Simulation summary

reaction Mo((CH3)3CN)* + O* → Mo(CH3C(CH2)(CH3)N)* + OH* on Mo(110) | harmonic transition-state theory on rev-vdW-DF2 (remark: this method missed its lab check on barriers; the barrier may be far too high, as the path may not begin at the reactant's lowest pose) | log10 of the backward rate constant in s⁻¹ (300 °C, per site at unit coverages) 5.3
the reaction Al(N(CH3)2)2* + TiI4* → Al(N(CH3)2)2I* + TiI3* on Al-terminated γ-TiAl(110) | harmonic transition-state theory on rev-vdW-DF2 (remark: this method missed its lab check on barriers; the program warned about an electronic state; close to its periodic image, so may depend on the cell's size) | log10 of the backward rate constant in s⁻¹ (300 °C, per site at unit coverages) 0.1
decomposition of adsorbed SiI3OC(CH3)(CHC(CH3)(O)) to adsorbed acetylacetonate and adsorbed SiI3 on the silicon-terminated (011) surface of IrSi (indexed with b < a < c), acac: acetylacetonate | harmonic transition-state theory on rev-vdW-DF2 (remark: this method missed its lab check on barriers; only an estimate, as no saddle converged; further bonds break past the saddle) | log10 of the backward rate constant in s⁻¹ (300 °C, per site at unit coverages) -3.2 | log10 of the reaction probability per collision from the gas (300 °C) 0.0
reaction SiH3SiH2* → SiH3* + SiH2* on Mo/Si-terminated tetragonal MoSi2(110) | harmonic transition-state theory on r²SCAN+rVV10//rev-vdW-DF2 (remark: the same calculation in rev-vdW-DF2 missed its lab check on barriers) | log10 of the backward rate constant in s⁻¹ (300 °C, per site at unit coverages) 8.1
reaction TiCpCl* → Ti(Cp)* + Cl* on Si-terminated C49-TiSi2(021) (axes a < c < b) | harmonic transition-state theory on optB88-vdW//rev-vdW-DF2 (remark: the same calculation in rev-vdW-DF2 missed its lab check on barriers; the saddle has no imaginary mode on a rigid slab; the surface itself rearranges; the barrier may be far too high, as the path may not begin at the reactant's lowest pose) | log10 of the backward rate constant in s⁻¹ (300 °C, per site at unit coverages) 5.8
the reaction SiH2I2* → SiHI2* + H* on Si-terminated HfSi(210) (axes b < c < a) | harmonic transition-state theory on optB88-vdW//rev-vdW-DF2 (remark: the same calculation in rev-vdW-DF2 missed its lab check on barriers; an adsorbate has partly split; it probably has a faster way to split) | log10 of the backward rate constant in s⁻¹ (300 °C, per site at unit coverages) 6.5
reaction Ni(CH2CHCH2)(Cp)* → Ni(cyclo[CCHCHCHCH])(CH2CHCH2)* + H* on Al/Ni-terminated NiAl(110) precovered with 0.6 Ni(Cp) per nm², cell cross-section 1.64 nm^2 | harmonic transition-state theory on RPBE//rev-vdW-DF2 (remark: DFT didn't follow the whole path) | log10 of the backward rate constant in s⁻¹ (300 °C, per site at unit coverages) 2.1 | log10 of the reaction probability per collision from the gas (300 °C, if the layer doesn't block it) -18.3
splitting of W(C2H5)F5* into co-products WF5* and C2H5* on the (110) face of tungsten | harmonic transition-state theory on r²SCAN+rVV10//rev-vdW-DF2 (remark: the same calculation in rev-vdW-DF2 missed its lab check on barriers; only an estimate, as no saddle converged; a reactant or product has no intact minimum) | log10 of the backward rate constant in s⁻¹ (300 °C, per site at unit coverages) -1.7
reaction Rh(C2H4)2(Cp)* + O* → Rh(C2H4)2* + cyclo[CH(O)CHCHCHCH]* on Rh(111) | harmonic transition-state theory on RPBE//rev-vdW-DF2 (remark: the barrier may be too low, as DFT didn't follow the whole path; only an estimate, as no saddle converged) | log10 of the backward rate constant in s⁻¹ (300 °C, per site at unit coverages) -1.6
Al(CH3)2ClF* + TiF3* → Ti(CH3)F3* + Al(CH3)ClF* on Al3Ti(110) (Al termination) | harmonic transition-state theory on optB88-vdW//rev-vdW-DF2 (remark: the same calculation in rev-vdW-DF2 missed its lab check on barriers) | log10 of the backward rate constant in s⁻¹ (300 °C, per site at unit coverages) -1.8
surface reaction cyclo[CCCHCHCH]* → CCHCHCHC* on a NiSi2(111) surface terminated by Si | harmonic transition-state theory on optB88-vdW//rev-vdW-DF2 (remark: the same calculation in rev-vdW-DF2 missed its lab check on barriers; the surface itself rearranges) | log10 of the backward rate constant in s⁻¹ (300 °C) 0.8
Co(PF2)(a) → Co(a) + PF2(a) on the CoAl(110) surface terminated by both Al and Co | harmonic transition-state theory on optB88-vdW//rev-vdW-DF2 (remark: the same calculation in rev-vdW-DF2 missed its lab check on barriers; the program warned about an electronic state) | log10 of the backward rate constant in s⁻¹ (300 °C, per site at unit coverages) 6.5